Computed values

G0W0@ωB97X-D3(BJ)//ωB97X-D3(BJ) predicts that gaseous WO2Et2 (name: diethyldioxotungsten) (remark: not checked against measurements) has a binding energy of occupied level 7, counted from the highest, with levels of like energy grouped of 13.4 eV, a binding energy of occupied level 8, counted from the highest, with levels of like energy grouped of 13.7 eV, a binding energy of occupied level 9, counted from the highest, with levels of like energy grouped of 13.9 eV, a binding energy of occupied level 10, counted from the highest, with levels of like energy grouped of 13.9 eV, a binding energy of occupied level 11, counted from the highest, with levels of like energy grouped of 15.3 eV and a binding energy of occupied level 12, counted from the highest, with levels of like energy grouped of 15.8 eV.

G0W0@ωB97X-D3(BJ)//ωB97X-D3(BJ) predicts that gaseous PO (name: phosphorus monoxide) (remark: not checked against measurements) has a binding energy of occupied level 7, counted from the highest, with levels of like energy grouped of 18.6 eV and a binding energy of occupied level 8, counted from the highest, with levels of like energy grouped of 31.2 eV.

G0W0@ωB97X-D3(BJ)//ωB97X-D3(BJ) predicts that gaseous NbOCl (name: chlorooxoniobium) (remark: not checked against measurements) has a binding energy of occupied level 7, counted from the highest, with levels of like energy grouped of 12.7 eV, a binding energy of occupied level 8, counted from the highest, with levels of like energy grouped of 12.9 eV, a binding energy of occupied level 9, counted from the highest, with levels of like energy grouped of 13.2 eV, a binding energy of occupied level 10, counted from the highest, with levels of like energy grouped of 24.0 eV and a binding energy of occupied level 11, counted from the highest, with levels of like energy grouped of 27.2 eV.

G0W0@ωB97X-D3(BJ)//ωB97X-D3(BJ) gives gaseous Fe(iPr-amd)2 (name: bis(N,N'-diisopropylacetamidinato)iron) (remark: not checked against measurements) a binding energy of occupied level 7, counted from the highest, with levels of like energy grouped of 9.0 eV, a binding energy of occupied level 8, counted from the highest, with levels of like energy grouped of 9.2 eV, a binding energy of occupied level 9, counted from the highest, with levels of like energy grouped of 9.3 eV, a binding energy of occupied level 10, counted from the highest, with levels of like energy grouped of 10.3 eV, a binding energy of occupied level 11, counted from the highest, with levels of like energy grouped of 10.6 eV and a binding energy of occupied level 12, counted from the highest, with levels of like energy grouped of 10.9 eV.

G0W0@ωB97X-D3(BJ)//ωB97X-D3(BJ) predicts that gaseous Cr(CO)5(PF3) (name: pentacarbonyl(trifluorophosphine)chromium) (remark: not checked against measurements) has a binding energy of occupied level 7, counted from the highest, with levels of like energy grouped of 16.0 eV, a binding energy of occupied level 8, counted from the highest, with levels of like energy grouped of 16.0 eV, a binding energy of occupied level 9, counted from the highest, with levels of like energy grouped of 16.4 eV, a binding energy of occupied level 10, counted from the highest, with levels of like energy grouped of 17.0 eV, a binding energy of occupied level 11, counted from the highest, with levels of like energy grouped of 17.6 eV and a binding energy of occupied level 12, counted from the highest, with levels of like energy grouped of 18.7 eV.

G0W0@ωB97X-D3(BJ)//ωB97X-D3(BJ) gives gaseous Se(vinyl) (name: vinylselenium) (remark: not checked against measurements) a binding energy of occupied level 7, counted from the highest, with levels of like energy grouped of 14.9 eV, a binding energy of occupied level 8, counted from the highest, with levels of like energy grouped of 16.3 eV, a binding energy of occupied level 9, counted from the highest, with levels of like energy grouped of 18.9 eV, a binding energy of occupied level 10, counted from the highest, with levels of like energy grouped of 21.4 eV, a binding energy of occupied level 11, counted from the highest, with levels of like energy grouped of 22.2 eV and a binding energy of occupied level 12, counted from the highest, with levels of like energy grouped of 25.2 eV.

G0W0@ωB97X-D3(BJ)//ωB97X-D3(BJ) gives gaseous PbI3 (name: lead triiodide) (remark: not checked against measurements) a binding energy of occupied level 7, counted from the highest, with levels of like energy grouped of 11.6 eV, a binding energy of occupied level 8, counted from the highest, with levels of like energy grouped of 16.1 eV, a binding energy of occupied level 9, counted from the highest, with levels of like energy grouped of 16.5 eV, a binding energy of occupied level 10, counted from the highest, with levels of like energy grouped of 20.9 eV and a binding energy of occupied level 11, counted from the highest, with levels of like energy grouped of 21.7 eV.

G0W0@ωB97X-D3(BJ)//ωB97X-D3(BJ) gives gaseous V(SH)3 (name: tris(sulfanyl)vanadium) (remark: not checked against measurements) a binding energy of occupied level 7, counted from the highest, with levels of like energy grouped of 10.3 eV, a binding energy of occupied level 8, counted from the highest, with levels of like energy grouped of 10.5 eV, a binding energy of occupied level 9, counted from the highest, with levels of like energy grouped of 10.8 eV, a binding energy of occupied level 10, counted from the highest, with levels of like energy grouped of 11.0 eV, a binding energy of occupied level 11, counted from the highest, with levels of like energy grouped of 11.1 eV and a binding energy of occupied level 12, counted from the highest, with levels of like energy grouped of 11.6 eV.

G0W0@ωB97X-D3(BJ)//ωB97X-D3(BJ) gives gaseous SnFI2 (name: fluorodiiodotin) (remark: not checked against measurements) a binding energy of occupied level 7, counted from the highest, with levels of like energy grouped of 11.9 eV, a binding energy of occupied level 8, counted from the highest, with levels of like energy grouped of 13.4 eV, a binding energy of occupied level 9, counted from the highest, with levels of like energy grouped of 14.1 eV, a binding energy of occupied level 10, counted from the highest, with levels of like energy grouped of 14.2 eV, a binding energy of occupied level 11, counted from the highest, with levels of like energy grouped of 16.4 eV and a binding energy of occupied level 12, counted from the highest, with levels of like energy grouped of 16.8 eV.

G0W0@ωB97X-D3(BJ)//ωB97X-D3(BJ) predicts that gaseous H2SO4 (name: sulfuric acid) has a binding energy of occupied level 7, counted from the highest, with levels of like energy grouped of 17.9 eV and a binding energy of occupied level 8, counted from the highest, with levels of like energy grouped of 18.3 eV.

G0W0@ωB97X-D3(BJ)//ωB97X-D3(BJ) gives gaseous HtBu-amd (name: N,N'-di-tert-butylacetamidine) a binding energy of occupied level 7, counted from the highest, with levels of like energy grouped of 12.7 eV, a binding energy of occupied level 8, counted from the highest, with levels of like energy grouped of 12.8 eV, a binding energy of occupied level 9, counted from the highest, with levels of like energy grouped of 13.6 eV, a binding energy of occupied level 10, counted from the highest, with levels of like energy grouped of 14.1 eV, a binding energy of occupied level 11, counted from the highest, with levels of like energy grouped of 14.5 eV and a binding energy of occupied level 12, counted from the highest, with levels of like energy grouped of 15.0 eV.

G0W0@ωB97X-D3(BJ)//ωB97X-D3(BJ) predicts that gaseous InMe(CF3) (name: methyl(trifluoromethyl)indium) (remark: not checked against measurements) has a binding energy of occupied level 7, counted from the highest, with levels of like energy grouped of 14.5 eV, a binding energy of occupied level 8, counted from the highest, with levels of like energy grouped of 14.5 eV, a binding energy of occupied level 9, counted from the highest, with levels of like energy grouped of 15.0 eV, a binding energy of occupied level 10, counted from the highest, with levels of like energy grouped of 16.1 eV, a binding energy of occupied level 11, counted from the highest, with levels of like energy grouped of 18.3 eV and a binding energy of occupied level 12, counted from the highest, with levels of like energy grouped of 19.2 eV.

G0W0@ωB97X-D3(BJ)//ωB97X-D3(BJ) predicts that gaseous Si(NMe2)3(OH) (name: tris(dimethylamino)(hydroxy)silane) has a binding energy of occupied level 7, counted from the highest, with levels of like energy grouped of 13.0 eV, a binding energy of occupied level 8, counted from the highest, with levels of like energy grouped of 13.7 eV, a binding energy of occupied level 9, counted from the highest, with levels of like energy grouped of 13.9 eV, a binding energy of occupied level 10, counted from the highest, with levels of like energy grouped of 14.9 eV, a binding energy of occupied level 11, counted from the highest, with levels of like energy grouped of 15.1 eV and a binding energy of occupied level 12, counted from the highest, with levels of like energy grouped of 15.3 eV.

G0W0@ωB97X-D3(BJ)//ωB97X-D3(BJ) predicts that gaseous W(C6H6)2 (name: bis(benzene)tungsten) (remark: not checked against measurements) has a binding energy of occupied level 7, counted from the highest, with levels of like energy grouped of 13.4 eV, a binding energy of occupied level 8, counted from the highest, with levels of like energy grouped of 14.6 eV, a binding energy of occupied level 9, counted from the highest, with levels of like energy grouped of 14.6 eV, a binding energy of occupied level 10, counted from the highest, with levels of like energy grouped of 15.7 eV, a binding energy of occupied level 11, counted from the highest, with levels of like energy grouped of 17.2 eV and a binding energy of occupied level 12, counted from the highest, with levels of like energy grouped of 17.5 eV.

G0W0@ωB97X-D3(BJ)//ωB97X-D3(BJ) gives gaseous LaCl2(OEt) (name: dichloro(ethoxo)lanthanum) (remark: not checked against measurements) a binding energy of occupied level 7, counted from the highest, with levels of like energy grouped of 13.5 eV, a binding energy of occupied level 8, counted from the highest, with levels of like energy grouped of 14.2 eV, a binding energy of occupied level 9, counted from the highest, with levels of like energy grouped of 15.6 eV, a binding energy of occupied level 10, counted from the highest, with levels of like energy grouped of 16.2 eV, a binding energy of occupied level 11, counted from the highest, with levels of like energy grouped of 20.2 eV and a binding energy of occupied level 12, counted from the highest, with levels of like energy grouped of 22.8 eV.

G0W0@ωB97X-D3(BJ)//ωB97X-D3(BJ) gives gaseous La(NH2)3 (name: triamidolanthanum) (remark: not checked against measurements) a binding energy of occupied level 7, counted from the highest, with levels of like energy grouped of 24.6 eV, a binding energy of occupied level 8, counted from the highest, with levels of like energy grouped of 25.0 eV and a binding energy of occupied level 9, counted from the highest, with levels of like energy grouped of 25.9 eV.